Simulation summary

InSbSe (#6) by Boltzmann equation in r2SCAN+rVV10 -> share of the lattice thermal conductivity that is tunnelling between modes at 300 K by the Boltzmann equation in r2SCAN 0.87 %, ratio of the best direction's lattice thermal conductivity to the worst's at 300 K by the Boltzmann equation in r2SCAN 8.04, lattice thermal conductivity in r2SCAN with dispersion forces at 300 K in the worst direction 0.874 W/(m K), mean width of the phonons, as a share of their frequency, in r2SCAN with dispersion forces at 300 K 0.9 %, mean lattice thermal conductivity at 300 K by the Boltzmann equation in r2SCAN 3.30 W/(m K)
Li3Ag6In (P21/m) by r2SCAN meta-GGA -> magnetic moment 0.00 μB per atom